DFT results

* AlV2 (Cmcm, orthorhombic), biaxial ε∥ = +2%, (010) plane: GGA-PBEsol calculated energy band gap 0.0 eV
* PtAu3 (P4/mmm): SCAN+rVV10 calculated energy band gap 0.0 eV